{"compound": "Zr3Te", "space_group": "I-4", "system": "wavelength: 633, thickness: 10", "method": "r2SCAN meta-GGA", "minimum ħω_p over polarizations [eV]": 1.22, "intermediate-to-maximum principal plasma frequency ratio": 1, "R(633 nm) [%]": 57, "negative of the ratio of the real to the imaginary part of the permittivity at 633 nm": 0.00, "lightness index L*": 79, "CIELAB a*": 0.00}
{"compound": "tetragonal AgIn24Rh4Sn4", "space_group": "P4/m", "system": "wavelength: 633, thickness: 10", "method": "r2SCAN meta-GGA", "minimum ħω_p over polarizations [eV]": 2.23, "intermediate-to-maximum principal plasma frequency ratio": 1, "R(633 nm) [%]": 69, "negative of the ratio of the real to the imaginary part of the permittivity at 633 nm": 0.46, "lightness index L*": 86, "CIELAB a*": 1}
{"compound": "cubic AlAuZn", "space_group": "F-43m", "method": "r2SCAN meta-GGA", "minimum ħω_p over polarizations [eV]": 8.78, "fraction of incident solar radiation absorbed by a flat surface [%]": 16, "negative of the ratio of the real to the imaginary part of the permittivity at 633 nm": 4.23, "R(633 nm) [%]": 91, "visible light transmission (VLT) at 10 nm film thickness [%]": 48}
{"compound": "Ba2SrO2", "space_group": "P-3m1", "method": "r2SCAN meta-GGA", "minimum ħω_p over polarizations [eV]": 1.80, "fraction of incident solar radiation absorbed by a flat surface [%]": 62, "visible light transmission (VLT) at 200 nm film thickness [%]": 5}
{"compound": "orthorhombic Mo2NbSi6", "space_group": "Fmmm", "system": "wavelength: 2480, thickness: 10", "method": "r2SCAN+rVV10", "minimum ħω_p over polarizations [eV]": 2.59, "R(2480 nm) [%]": 80, "negative of the ratio of the real to the imaginary part of the permittivity at 2480 nm": 0.89, "lightness index L*": 75, "CIELAB a*": -4, "yellowness (b*)": -2}
{"compound": "hexagonal HgS2Ta", "space_group": "P63/mmc", "method": "r2SCAN meta-GGA", "minimum ħω_p over polarizations [eV]": 1.41, "fraction of incident solar radiation absorbed by a flat surface [%]": 63, "visible light transmission (VLT) at 200 nm film thickness [%]": 1}
{"compound": "hexagonal AuGa2Mg6", "space_group": "P-62m", "system": "wavelength: 300, thickness: 10", "method": "GGA-PBEsol", "minimum ħω_p over polarizations [eV]": 4.81, "intermediate-to-maximum principal plasma frequency ratio": 0.78, "R(300 nm) [%]": 80, "negative of the ratio of the real to the imaginary part of the permittivity at 300 nm": 2.69, "lightness index L*": 91, "CIELAB a*": 2}
{"compound": "orthorhombic Ca3NSn", "space_group": "Pnma", "system": "wavelength: 633, thickness: 10", "method": "r2SCAN+rVV10", "minimum ħω_p over polarizations [eV]": 0.27, "intermediate-to-maximum principal plasma frequency ratio": 0.05, "optical transmission window width above the lowest-energy plasmon [eV]": 0.01, "R(633 nm) [%]": 36, "negative of the ratio of the real to the imaginary part of the permittivity at 633 nm": 0.00, "lightness index L*": 71}